According to PBEsol, NaLiCdTiO4 in I-4 (+3% biaxial strain in the (001) plane) has an atomic volume of 13.2 Å³ per atom.

According to vdW-DF3-opt1, Ba3La in P-6m2, #187 has an atomic volume of 48.7 Å³ per atom.